## C38-type manganese aluminum germanide(100) slab, 9.6 Å thick layer
LDA results
mean density of states in a window of roughly ±0.2 eV centred on E<sub>F</sub>: 0.631 states/eV per atom
spin polarisation near the Fermi level: -17.84 %
largest on-site spin moment: 2.275 Bohr magnetons

## Cu<sub>3</sub>AgO<sub>2</sub> (R-3m), Va<sub>Ag</sub> (q = 0) center, 24-atom supercell, elemental reference states
r2SCAN+D3(BJ) results
defect formation energy: 0.71 eV

## MgZn3S3Te (P3m1)
HSE06+D4 results
calculated widest band gap in the vicinity of the Fermi level: 1.357 eV
calculated energy gap between occupied and unoccupied states: 1.357 eV

## ordered Si<sub>1.5</sub>Ge<sub>0.5</sub>C (P2<sub>1</sub>), As<sub>C</sub> center (site 1 of 2), substituted fraction x = 1/8
PBE results
unit cell dimension a: 3.382 Å
cell parameter along the b axis: 5.664 Å
unit cell dimension c: 9.134 Å
mean dopant–neighbour distance over the 4 closest atoms: 2.337 Å
relative variation of the volume per atom: 7.108 %

## CoNiGeSi (Pmc21), (010) surface, 11.5 Å film
LDA results
WF: 4.67 eV

## ilmenite-type NiMnO<sub>3</sub>(0001) slab, 18.2 Å thick layer
PET-OMat-S (machine-learned potential) results
remark: not the ground state
γ<sub>surf</sub>: 0.90 J/m^2

## WSSe (P-6m2), W<sub>S</sub> (q = 0) center, 24-atom host supercell
rev-vdW-DF2 results
net magnetic moment of the simulation cell (spin only): 1.999 Bohr magnetons
largest on-site spin moment: 1.253 Bohr magnetons

## In<sub>2</sub>BiSbTe<sub>6</sub>, freestanding sheet
HSE06 results
calculated widest band gap in the vicinity of the Fermi level: 0.392 eV
calculated energy gap between occupied and unoccupied states: 0.392 eV

## ZrTiSi2 (Pmc21)
PET-OMat-S (machine-learned potential) results
mean atomic volume: 16.5 Å3/atom

## L12 PdCu<sub>3</sub>
PET-OMat-S (machine-learned potential) results
alloy formation energy referenced to the Fm-3m phases of palladium and copper: -106.7 meV atom⁻¹

## Al<sub>4</sub>In<sub>3</sub>LuO<sub>12</sub> (R3)
PBEsol results
mean atomic volume: 10.2 Å3/atom

## MgZnSe2 (P3m1)
PBE results
static k value: 9.1

## ordered Sn<sub>0.5</sub>Ge<sub>0.5</sub>S<sub>0.5</sub>Se<sub>0.5</sub> (Pm), freestanding sheet, layer count 1
LDA results
remark: doubtful
E<sub>vac</sub> − E<sub>CBM</sub>: 3.92 eV

## ordered Sb<sub>2</sub>Se<sub>1.5</sub>Te<sub>1.5</sub> (P-1), freestanding sheet, N = 2 layers
PBE+D3(BJ) results
nearest-neighbor distance averaged over all atoms: 2.875 Å
thickness excluding van der Waals radii: 17.54 Å
avg. interlayer spacing: 9.946 Å

## RuPt3Ni2 (C2/m)
SevenNet-0 (machine-learned potential) results
VRH shear modulus G: 56.60 GPa
modulus of elasticity (Hill average): 158.0 GPa
largest normal-mode wavenumber at the simulation cell's Brillouin-zone center: 214.7 1/cm
ν<sub>VRH</sub>: 0.396
polycrystalline P-wave velocity: 4.516 km s⁻¹
transverse acoustic velocity v<sub>T</sub> in polycrystalline form: 1.875 km s⁻¹

## rock-salt SrTe (Fm-3m)
RPBE results
remark: doubtful: it includes the strain energy of another functional's geometry
formation energy from the elements: -1.74 eV atom⁻¹

## cubic RbCdF3, K substituting for Rb, 1 in 8
PET-OMat-S+D3(BJ) (machine-learned potential) results
energy of substitution: 0.12 eV

## cadmium dichloride(001) slab (Pnnm), 3.9 Å thick layer
LDA results
VBM depth below vacuum: 8.04 eV

## ordered In<sub>0.6</sub>Ga<sub>0.4</sub>P<sub>0.6</sub>As<sub>0.4</sub> (Cm), Va<sub>In</sub> (q = 0) center (next to 4 P), 30-atom host supercell
HSE06 results
remark: doubtful: the step to a band edge, which was taken from another method's bands, may not hold here
calculated energy gap between occupied and unoccupied states: 0.000 eV

## ordered Sc<sub>0.8</sub>In<sub>0.2</sub>N (C2/m)
PBEsol results
unit cell dimension a: 10.53 Å
cell parameter along the b axis: 3.192 Å
unit cell dimension c: 7.788 Å

## AlBN2, C substituting for N (next to 2 B) in a sheet, 1 in 16
PBE results
remark: doubtful
calculated energy gap between occupied and unoccupied states: 1.165 eV

## R8 elemental silicon(10-11) slab (R-3), slab thickness 19.8 Å, H-passivated
LAK results
remark: doubtful: it includes the strain energy of another functional's geometry
surface energy γ relative to the bulk crystal and gas-phase H<sub>2</sub>: -0.130 J/m^2

## ordered Sn<sub>0.0625</sub>Ge<sub>0.9375</sub> (P3m1)
HSE06 results
remark: doubtful: the step to a band edge, which was taken from another method's bands, may not hold here
calculated energy gap between occupied and unoccupied states: 0.000 eV

## ordered Sn<sub>0.2</sub>Si<sub>0.3</sub>Ge<sub>0.5</sub>C (C2)
PBE results
E<sub>mix</sub> (ref. SnSi<sub>4</sub>C<sub>5</sub> and SnGe<sub>4</sub>C<sub>5</sub>, both I-4m2): 9.843 meV atom⁻¹